Q: What does HSE06 give for carbon-site manganese in 4H-SiC (site 2a, first coordination shell 4 × Si, average site–Si distance 1.89 Å)?
A: The distance from the Mn atom to its nearest neighbour, Si (charge -1) is 2.05 Å and the displacement of the Mn atom from the lattice site (charge -1) is 1.09 Å.